crystal  theory  interface separation energy [J/m^2]  smallest cross-interface atomic separation [Å]  potential step due to the interface dipole [eV]
P63/mmc MoS2(0001) on P-3m1 SnS2(0001)  r2SCAN+rVV10  0.268  3.41  0.0444
hexagonal BeO (0001)A/wurtzite-derived Mg₂PN₃ (100) interface  r2SCAN+rVV10  1.66  1.65  -0.255